Calculated properties

formula & space group & case & theory & electron affinity [eV] \\
\hline
BiCuMgS$_3$ & P2$_1$/m, #11 & (001) facet, outermost layer S, subsurface S and Mg, from the bulk band edges & HSE & 4.40 \\
HfZrO4 & I41md & (001) surface, ending in 2 O over HfZr, from the bulk band edges & r²SCAN & 3.44 \\